Calculated properties

DFT-LDA run on SnMoTe4 (space group P-6m2), point defect Te_Sn⁰, 24-site supercell, all Δμ = 0 relative to the elemental phases (remark: doubtful: it includes the strain energy of another functional's geometry) finished: E_form = 0.3 eV
DFT-LDA run on Mg3Zr (space group P4/mmm), point defect V_Mg⁰ (next to 12 Mg), in the zirconium-rich limit, using a cell of 48 atoms (remark: doubtful: it includes the strain energy of another functional's geometry) finished: E_form = 1.1 eV
SevenNet-l3i5 (machine-learned potential) run on V3Al (space group Cmmm), point defect Vac_V⁰ (next to 4 Al and 10 V), in the aluminum-rich limit, using a cell of 36 atoms finished: E_form = 2.0 eV
DFT-LDA run on ordered In0.4Al0.6P0.4As0.6 (space group Cm), point defect V_P⁰ (next to 2 Al and 2 In), 30-site supercell, all Δμ = 0 relative to the elemental phases (remark: doubtful: it includes the strain energy of another functional's geometry) finished: E_form = 3.3 eV